Calculated properties

[r²SCAN] Cu16Ta3Nb12WO48 (space group Cm): formation energy per atom = -2.1 eV/atom
[r²SCAN] Mg4Ga2N (space group I41/amd): formation energy per atom = -0.4 eV/atom
[r²SCAN] intermetallic LaIrGa2 (space group Cmcm): formation energy per atom = -0.8 eV/atom
[r²SCAN] copper osmium oxide CuOsO4 (space group P2/c): formation energy per atom = -1.0 eV/atom
[r²SCAN] InPS4 (space group I-4): formation energy per atom = -0.5 eV/atom
[r²SCAN] SrAcMgAsO6 (space group P4/nmm): formation energy per atom = -2.8 eV/atom
[r²SCAN+U] sodium iron titanium oxide NaFeTiO4 (space group Pmc21): formation energy per atom = -2.5 eV/atom
[HSE06] nickel copper germanide NiCu6Ge (space group P4/mmm): formation energy per atom = 0.0 eV/atom
[r²SCAN+rVV10] NaTa7Ge7Sb7 (space group P4/nmm): formation energy per atom = -0.2 eV/atom
[r²SCAN] LiAlGeSiN4 (space group I-4): formation energy per atom = -1.0 eV/atom
[r²SCAN] cobalt rhodium silicide Co5Rh6Si (space group P4/mmm): formation energy per atom = -0.1 eV/atom
[r²SCAN] Hf2RuTl2 (space group I4/mmm): formation energy per atom = -0.1 eV/atom